Simulation summary

Q: What does HISS give for interstitial H near the interface of HfO2 on GaAs(110) (1.9 Å into the GaAs from interface 2, the lower (110) face of GaAs against HfO2, bonded to 1 As + 1 Ga at charge +1, bonded to 1 Ga at charge -1) (remark: one site in one model; shallow levels aren't counted; includes a wider rearrangement of the stack; its depth differs with its charge)?
A: The stable charge state q at EF = EV (GaAs) is 1 e and the q (EF at GaAs CBM) is -1 e.

Q: What does TASK give for a gallium vacancy near the interface of an Al2O3 layer on the Ga-terminated GaAs(001) surface (0.1 Å into the GaAs from interface 1, the upper cation-terminated (001) face of GaAs against Al2O3, at a site bonded to 2 As + 3 O) (remark: one site in one model; shallow levels aren't counted; includes a wider rearrangement of the stack)?
A: The stable charge state q at EF = EV (GaAs) is 0.00 e and the q (EF at GaAs CBM) is -3 e.